Calculated properties

- Ga4NP2As (11-20) [#156], 5.6 Å film: PBEsol (remark: doubtful: the reference from which the result counts may be unsound) surface energy 0.6 J/m2
- Hf3MnIr2 (110) [#123], 9.2 Å film: PBEsol surface energy 2.1 J/m2